Calculated properties

Mo₃S₄Se₂ [P-3m1] was studied in rVV10, where its electronic DOS g(E_F) equals 0.459 states/eV per atom.
Within DFT (LDA), InCuSe [Cmme] is found to have an electronic DOS g(E_F) of 0.246 states/eV per atom.
Sn₈AuPd [C222] (at a pressure of 2 GPa) was studied in DFT-PBEsol (remark: doubtful), where its electronic DOS g(E_F) equals 0.454 states/eV per atom.
Ba₂AsVO₆ [Pm] (lattice parameters set to Ba₂SbVO₆ values) was studied in DFT-PBE, where its electronic DOS g(E_F) equals 0.183 states/eV per atom and its spin polarization near the Fermi level equals 71.17 %.
ReWS3Se [P3m1] was studied in DFT (LDA), where its electronic DOS g(E_F) equals 0.507 states/eV per atom and its largest local spin magnetic moment μ_spin equals 0.341 μB.
Within optB88-vdW, Mn₃CrTe₄ [C2/m] is found to have an electronic DOS g(E_F) of 0.444 states/eV per atom, a spin polarization near the Fermi level of -70.12 % and a largest local spin magnetic moment μ_spin of 4.024 μB.
rock-salt CdTe [Fm-3m] was studied in DFT-r2SCAN, where its electronic DOS g(E_F) equals 0.400 states/eV per atom, its average electron speed at the Fermi level equals 4.620 10⁵ m/s and its energy relative to wurtzite equals 166.6 meV/atom.
Within DFT-PBE, BaGe [Cmcm] (+2% uniaxial strain along [001]) is found to have an electronic DOS g(E_F) of 0.304 states/eV per atom and a uniaxial stress (+ tensile, − compressive) of 1.006 GPa.
Within DFT (LDA), TiNi [P4/nmm] (+3% biaxial strain in the (001) plane) is found to have an electronic DOS g(E_F) of 1.296 states/eV per atom, an average electron speed at the Fermi level of 2.150 10⁵ m/s, a strain energy per atom of 17.68 meV/atom and an avg. in-plane stress (+ = tension) of 7.085 GPa.
Within DFT (LDA), alpha-Sn [Fd-3m] (at 6 GPa) is found to have an electronic DOS g(E_F) of 0.025 states/eV per atom.
Cu₅Ca [F-43m] was studied in DFT-PBE (remark: doubtful), where its electronic DOS g(E_F) equals 0.555 states/eV per atom.
zinc-blende SnGe was studied in DFT-r2SCAN, where its electronic DOS g(E_F) equals 0.005 states/eV per atom, its G_Hill equals 36.21 GPa, its VRH-averaged elastic modulus E equals 88.99 GPa, its C11 equals 89.07 GPa, its C12 equals 37.49 GPa and its C44 equals 45.46 GPa.
rock-salt TaC was studied in revPBE, where its electronic DOS g(E_F) equals 0.331 states/eV per atom and its average electron speed at the Fermi level equals 9.469 10⁵ m/s.
NbScC₂ [R-3m] (+0.5% (0001) biaxial strain) was studied in DFT-PBE, where its electronic DOS g(E_F) equals 0.157 states/eV per atom, its average electron speed at the Fermi level equals 5.445 10⁵ m/s, its strain energy per atom equals 0.902 meV/atom and its avg. in-plane stress (+ = tension) equals 2.408 GPa.
Within DFT-PBEsol, PbRh [P6₃/mmc] is found to have an electronic DOS g(E_F) of 0.428 states/eV per atom and an average electron speed at the Fermi level of 6.810 10⁵ m/s.
Within DFT-r2SCAN, rutile VO2 [P42/mnm] is found to have an electronic DOS g(E_F) of 0.403 states/eV per atom, a spin polarization near the Fermi level of 100 % and a largest local spin magnetic moment μ_spin of 1.107 μB.
Within DFT-r2SCAN, 1T-PtTe₂ is found to have an electronic DOS g(E_F) of 0.421 states/eV per atom.
Zr₃Y [Pm-3m] was studied in revPBE (remark: doubtful), where its electronic DOS g(E_F) equals 1.818 states/eV per atom.
Within DFT (LDA), Mn₂PBr [P3m1] is found to have an electronic DOS g(E_F) of 0.575 states/eV per atom, an average electron speed at the Fermi level of 1.880 10⁵ m/s, a spin polarization near the Fermi level of -40.53 % and a largest local spin magnetic moment μ_spin of 3.521 μB.
CSi3 [P-4m2] (+4.5% shear strain between [100] and [001]) was studied in DFT-PBE, where its electronic DOS g(E_F) equals 0.120 states/eV per atom, its strain energy per atom equals 10.50 meV/atom and its τ equals 5.023 GPa.
Within DFT-PBEsol, NbTaC₂ [P3m1] (lattice parameters set to TaNbN₂ values) is found to have an electronic DOS g(E_F) of 0.632 states/eV per atom and an average electron speed at the Fermi level of 4.136 10⁵ m/s.
Ti3Mo3SiGe2 [P-62m] (on the lattice of Ti3Co3SiGe2) was studied in DFT-PBEsol, where its electronic DOS g(E_F) equals 0.936 states/eV per atom.
NiFe₃C [Pm-3m] was studied in DFT (LDA), where its electronic DOS g(E_F) equals 0.951 states/eV per atom, its spin polarization near the Fermi level equals -73.31 % and its largest local spin magnetic moment μ_spin equals 1.651 μB.
MoTiSe₄ [P-6m2] (at a pressure of 6 GPa) was studied in GFN1-xTB (tight binding), where its electronic DOS g(E_F) equals 0.366 states/eV per atom.